Computed values

| Formula | Space group | Method | Result |
|---|---|---|---|
| HfZr₂Al | P4/mmm, #123 | r²SCAN | unscreened Drude plasma frequency ħω_p 3.70 eV; lowest of the three principal unscreened plasma energies 3.46 eV; ħω of the lowest plasmon 16.46 eV; absorptance averaged over the solar spectrum in the opaque limit 38 %; luminous transmittance of a 10 nm thick film 18 %; width of the hyperbolic region 0.00 eV |
| Y₆Mg₂C | C2/m, #12 | r²SCAN | 400–700 nm absorption cross section per volume of a sphere in water in the small-particle limit 22 μm²/μm³; 700–1350 nm absorption cross section per volume of a sphere in water in the small-particle limit 6.7 μm²/μm³ |
| C₄H₁₂Cu₃N₂₀ | P1̄, #2 | r2SCAN+rVV10 | n(H 1s) per atom summed over filled states 0.7; hydrogen 1s band centre (filled states only, valence band top at zero) -6.03 eV |
| Tl₃Sm₃HfS₈ | R3̄m, #166 | r2SCAN+rVV10 | ΔE(VB1–VB2) 0.56 eV |
| Ba2SrWO6 | Pn-3 | r²SCAN | main component V_zz of the EFG tensor at Sr -0.24 ×10²¹ V/m²; quadrupole asymmetry parameter for strontium 0.00; size of the Sr NMR quadrupolar coupling C_Q 1.74 MHz; highest-frequency Sr NQR line 0.290 MHz; main component V_zz of the EFG tensor at W -0.017 ×10²¹ V/m²; quadrupole asymmetry parameter for tungsten 0.00 |
| Sc₃PdCu₂Al₃ | P6̄2m, #189 | r²SCAN | 400–700 nm absorption cross section per volume of a sphere in water in the small-particle limit 19 μm²/μm³; 700–1350 nm absorption cross section per volume of a sphere in water in the small-particle limit 5.3 μm²/μm³ |
| 6H-perovskite Ba₃LuIr₂O₉ | - | r²SCAN | magnitude of the Ir spin magnetic moment with spin-orbit coupling 0.12 Bohr magnetons; total m_s (with SOC) 0.67 μB per formula unit |
| BaMo(PO₄)₂ | P3̄, #147 | r2SCAN+U shifted to the HSE06 gap | long-wavelength refractive index 1.85; clamped-ion dielectric permittivity ε(∞) 3.42; n at 589 nm 1.97; birefringence Δn at long wavelengths 0.016; Δn(589 nm) 0.070; direct-transition absorption onset at α = 1 × 10⁴ cm⁻¹ 2.14 eV |
| Tb₂Rh₃Sn₅ | Cmc2₁, #36 | r²SCAN | incompressibility 110 GPa |
| C₁₁H₁₁N₃ | C2, #5 | r2SCAN+rVV10 shifted to the HSE06 gap | refractive index n at 589 nm for polarisation normal to (100) 1.70; n (E ∥ b, λ = 589 nm) 2.02; RI at 589 nm (along c) 2.70 |
| ZnCN₂ | I4̄2d, #122 | r²SCAN | ΔE(VB1–VB2) 0.04 eV |
| BaFeSn₂F₈ | P1̄, #2 | r2SCAN+U | main component V_zz of the EFG tensor at Ba 17.7 ×10²¹ V/m²; quadrupole asymmetry parameter for barium 0.77; size of the Ba NMR quadrupolar coupling C_Q 101 MHz; highest-frequency Ba NQR line 55.4 MHz; main component V_zz of the EFG tensor at Fe 13.5 ×10²¹ V/m²; quadrupole asymmetry parameter for iron 0.33 |
| NaLuPo₂ | R3̄m, #166 | r2SCAN+rVV10 | size of the Lu NMR quadrupolar coupling C_Q 106 MHz; highest-frequency Lu NQR line 22.8 MHz; main component V_zz of the EFG tensor at Po -0.24 ×10²¹ V/m²; quadrupole asymmetry parameter for polonium 0.00 |
| SrEuMgWO6 | F-43m | r2SCAN shifted to the HSE06 gap | long-wavelength refractive index 2.34; clamped-ion dielectric permittivity ε(∞) 5.47; n at 589 nm 2.50; direct-transition absorption onset at α = 1 × 10⁴ cm⁻¹ 1.69 eV; calculated offset of the absorption onset above the band gap 0.05 eV; direct-transition absorption onset at α = 10 × 10⁴ cm⁻¹ 1.78 eV |
| YNiGa3Ge | I4mm | r²SCAN | reflectivity at 450 nm 57 %; reflectivity at 550 nm 61 %; reflectivity at 633 nm 59 %; reflectivity at 650 nm 59 % |
| CaRh₃ZnSi | P6̄m2, #187 | r²SCAN | E_f -0.7 eV/atom |